amorphous SiO$_{2}$ surface with 4.1 OH nm⁻², etch step (*O)3Si(OH) + HF(g) + NH3(g) → (*O)2SiF(OH) + *OH + NH3(g) (HF breaking the Si-O back bond, with NH3 as the proton's relay), Si site, starting Si-O bonds (Å): 1.60, 1.63, 1.64, 1.64, cell 1.45 nm² / r2SCAN+rVV10 (remark: not checked against measurements; one patch of a glass that a learned potential made; one site of one small amorphous model; the surface is metastable, as it has a lower form) / initial-state coadsorption energy E$_{coads}$ for both molecules (negative values indicate binding) -1.83 eV / reaction energy from the separated reactants to the separated products -0.92 eV / energy of the separated products relative to the separated reactants, at the most favourable site found -1.68 eV / ΔE$_{rxn}$ (separated reactants → adsorbed products, before desorption) -1.64 eV
Si(111) capped by a monolayer of H, one on each topmost Si, etch step (*Si)SiF3 + HF(g) + HF(g) → *SiH + HF(g) + SiF4(g) (HF breaking the last Si-Si back bond, with a second HF as the proton's relay; once the site has reacted with 2 HF), lateral cell area of 1.15 nm² / r2SCAN+rVV10 (remark: not checked against measurements) / initial-state coadsorption energy E$_{coads}$ for both molecules (negative values indicate binding) -0.67 eV / reaction energy from the separated reactants to the separated products -1.73 eV / ΔE$_{rxn}$ (separated reactants → adsorbed products, before desorption) -2.29 eV / ΔE$_{des}$ for both gaseous products 0.56 eV
Si0.5Ge0.5(100)-(2×1), with one H on each dimer atom, etch step (*Si)2GeF2 + HF(g) + H2O(g) → (*Si)GeF3 + *SiH + H2O(g) (HF breaking the Ge-Si back bond, with H2O as the proton's relay; once the site has reacted with 1 HF), at a site where one Ge atom starts bonded to F at 1.74, F at 1.76, Si at 2.39, Si at 2.39 Å, 1.22 nm² cell / ωB97M-V//r2SCAN+rVV10 with a CCSD(T) cluster correction (remark: not checked against measurements; one random arrangement of the alloy) / initial-state coadsorption energy E$_{coads}$ for both molecules (negative values indicate binding) -0.87 eV / reaction energy from the separated reactants to the separated products 0.05 eV / ΔE$_{rxn}$ (separated reactants → adsorbed products, before desorption) -0.33 eV
β-Si3N4(0001) with 6.0 NH2 and 6.0 NH per nm², etch step (*N)2(*NH)Hf(NH2) + HF(g) + H2O(g) → (*N)2(*NH)HfF + H2O(g) + NH3(g) (HF replacing NH2, with H2O as the proton's relay; Hf in place of the reacting Si atom; the site also has a dative bond to *NH), 1.50 nm² cell / HSE06-D3(BJ)//r2SCAN+rVV10 (remark: not checked against measurements; a lower adsorbed state, with the proton already passed, may exist) / E(slab with both reactants co-adsorbed) − E(slab) − ΣE(isolated molecules) -1.21 eV
dimerized Ge(100)-(2×1) with one terminal Ge-H bond per dimer atom, etch step (*Ge)2(*GeH)GeH + H2O(g) + NH3(g) → (*Ge)2(*GeH)Ge(OH) + H2(g) + NH3(g) (H2O replacing H, with NH3 as the proton's relay), periodic slab with a lateral area of 1.28 nm² / rev-vdW-DF2//r2SCAN+rVV10 (remark: not checked against measurements) / E(slab with both reactants co-adsorbed) − E(slab) − ΣE(isolated molecules) -0.65 eV / reaction energy from separated reactants to separated products -0.05 eV / ΔE (separated reactants → adsorbed products) -0.48 eV / product desorption energy (total for both gas molecules) 0.43 eV
a-Al$_{2}$O$_{3}$ with a surface fluorine concentration of 7.2 at./nm², etch step *AlF2 + *O + HF(g) + H2O(g) → *AlF2-F + *O-H + H2O(g) (HF splitting its H-F bond over AlF2 and O, with H2O as the proton's relay), site whose aluminum atom initially binds F, F, O and O at 1.65, 1.72, 1.79 and 1.82 Å respectively, in-plane cell area 1.11 nm² / HSE06-D3(BJ)//r2SCAN+rVV10 (remark: not checked against measurements; one patch of a glass that a learned potential made; one site of one small amorphous model; the surface is metastable, as it has a lower form) / E(slab with both reactants co-adsorbed) − E(slab) − ΣE(isolated molecules) -2.15 eV
surface-fluorinated bixbyite In$_{2}$O$_{3}$(111) (F coverage: 10.1 atoms/nm²), etch step *InF4 + *O + HF(g) + HF(g) → *InF4-F + *O-H + HF(g) (HF splitting its H-F bond over InF4 and O, with a second HF as the proton's relay), lateral cell area of 1.78 nm² / rev-vdW-DF2//r2SCAN+rVV10 (remark: not checked against measurements; other bonds change too; the surface has many forms, and lower ones may exist) / initial-state coadsorption energy E$_{coads}$ for both molecules (negative values indicate binding) -1.69 eV
fluorinated bixbyite Y2O3(111), with 3.1 bridging F per nm², etch step *YF2 + *O + HF(g) + H2O(g) → *YF2-F + *O-H + H2O(g) (HF splitting its H-F bond over YF2 and O, with H2O as the proton's relay), 1.94 nm² cell / rev-vdW-DF2//r2SCAN+rVV10 (remark: not checked against measurements) / initial-state coadsorption energy E$_{coads}$ for both molecules (negative values indicate binding) -1.84 eV / reaction energy from the separated reactants to the separated products -1.47 eV / energy of the separated products relative to the separated reactants, at the most favourable site found -1.53 eV / ΔE$_{rxn}$ (separated reactants → adsorbed products, before desorption) -2.48 eV / reaction energy of the product desorption step 1.00 eV
aminated m-HfO$_{2}$(001) with 3.8 bridging NH$_{2}$ and 3.8 bridging OH per nm², etch step *Hf + *OH + HCl(g) + H2O(g) → *Hf-Cl + H2O(g) + H2O(g) (HCl turning OH into H2O, with H2O as the proton's relay), lateral cell area of 1.06 nm² / ωB97M-V//r2SCAN+rVV10 (remark: not checked against measurements; the surface is metastable, as it has a lower form) / initial-state coadsorption energy E$_{coads}$ for both molecules (negative values indicate binding) -0.71 eV / energy of the separated products relative to the separated reactants, at the most favourable site found 0.72 eV
NH$_{2}$/H-terminated AlN(10-10), with one NH$_{2}$ per surface Al and one H per surface N, reaction N-AlEt2* + NH3 + NH3 → N-AlEt(NH2)* + C2H6 + NH3 (co-reactant's ligand exchange; following N-H* + AlEt3 → N-AlEt2* + C2H6; the grafted Al is bonded to one N and one NH2 of the surface), 0.93 nm² slab cell / r2SCAN+rVV10 (remark: not checked against measurements) / coadsorption energy E$_{co}$-ads of both molecules before they react, negative if bound -0.87 eV / reaction energy from separated reactants to separated products -0.70 eV / best-site reaction energy including product desorption, from separated reactants to separated products (best of the sites found) -1.29 eV / ΔE$_{rxn}$ from the separated reactants to the adsorbed products, prior to desorption -1.54 eV / total desorption energy for the two gaseous byproducts 0.83 eV
hydroxylated tetragonal SrTiO3(001), SrO-ended, with 3.3 OH that bridge two Sr and 3.3 lattice OH per nm², etch step *Sr + *OH + HF(g) + H2O(g) → *Sr-F + H2O(g) + H2O(g) (HF turning OH into H2O, with H2O as the proton's relay, with its F going to Sr), lateral cell area of 1.21 nm² / r2SCAN+rVV10 (remark: not checked against measurements; the surface is metastable, as it has a lower form) / initial-state coadsorption energy E$_{coads}$ for both molecules (negative values indicate binding) -1.67 eV / reaction energy from the separated reactants to the separated products -0.80 eV / ΔE$_{rxn}$ (separated reactants → adsorbed products, before desorption) -2.53 eV / ΔE$_{des}$ for both gaseous products 1.73 eV